Formula & Symmetry & Case & Theory & Remark & Result \\
\hline
gas-phase dissociative ionization e⁻ + GeMeI3 → GeI3 + CH3⁺ + 2 e⁻ & - & - & ωB97M-V//ωB97X-D3(BJ) & not checked against measurements & thermochemical reaction threshold ΔE(0 K) 12.72 eV \\
reaction Ru(acac)* → Ru* + acac* on Ru(10-15) & - & acac: acetylacetonate & r2SCAN+rVV10//rev-vdW-DF2 & this method puts whole depositions too far uphill & reaction energy with each species adsorbed separately -0.06 eV \\
amorphous indium-gallium oxide (1:2 In:Ga) & - & H atom (neighbours Ga at 1.58 Å (which has 3 O); nearest O at 2.69 and 2.75 Å) at an O vacancy holding one H (charge 0; as H on metal; the missing O was bonded to 2 Ga; nearest metals Ga at 1.6 Å, Ga at 1.9 Å, Ga at 2.6 Å, In at 3.2 Å and Ga at 3.5 Å) & LAK on r2SCAN geometries & a learned potential made the glass; it may ionize in a larger cell; this form is never the stable one in HSE06 & s-projected atomic spin population (PAW sphere) 0.041 electrons \\
gaseous ZrF4(PMe3)⁺ & - & doublet, cation of: tetrafluoro(trimethylphosphine)zirconium & ωB97X-D3(BJ) & - & largest F–Zr–P bond angle 180 degrees \\
IGZO (InGaZnO$_{4}$) & P2/m & Zn$_{Ga}$–Si$_{Ga}$ pair, Ga and Zn ordered in rows, charge 0, atom: Si with 4 O at 1.64 to 1.68 Å, part of the defect & r2SCAN & - & net Bader charge on Si in the ground state 3.20 e \\
pseudomorphic Al0.25Ga0.75N on GaN(0001) & - & N atom (bonded to 1 Al at 1.90 Å and 3 Ga at 1.96 Å; 1.0 Å into the Al0.25Ga0.75N from the interface at the Ga face (0001) of GaN) in a stack & HSE06 & one small model of the interface; the alloy is an ordered stand-in & q_N (IAO, ground state) -0.91 e \\
anatase TiO2 & I41/amd & Fe on Ti's site & HSE06 & a charge may not be stable; this method missed its lab check on levels & full width at half maximum of the emission band at 300 K for electron capture at charge 0 0.75 eV \\
the reaction CH3N* → CH3* + N* on Si-terminated Mo5Si3(110) & - & - & RPBE//rev-vdW-DF2 & - & reaction barrier measured from the adsorbed reactant 2.29 eV \\